First-principles data

vdW-DF-cx predicts that GeBi2Sb2I2 (R-3m) has a theoretical direct gap Eg,dir of 0.209 eV. PBE+D3(BJ) predicts that CsCNS (Pnma) (+0.5% biaxial strain in the (001) plane) has a reciprocal of the direction-averaged inverse hole effective mass of 4.865 mₑ.